At the rev-vdW-DF2 level, Br(ads) as an atomic adsorbate on Al-terminated Al3Ti(110) shows a d_min(Br–Al), adsorbate Br to surface Al of 2.56 Å.